Computed values

formula; system; theory; remark; outward kinetic energy of escaped sulfur (estimated, 4.938 eV recoil) [eV]; outward kinetic energy of escaped sulfur (estimated, 6.653 eV recoil) [eV]
initially clean Cu(111) surface with S at a coverage of 4.6 × 10¹⁴ cm⁻²; recoil ejection of S from the surface, PKA: outermost S with 3 S–Cu bonds to the surface, direction: outward normal, cell: 0.66 nm², temperature: 0 K; r2SCAN molecular dynamics; not checked against measurements; 0.10; 1.96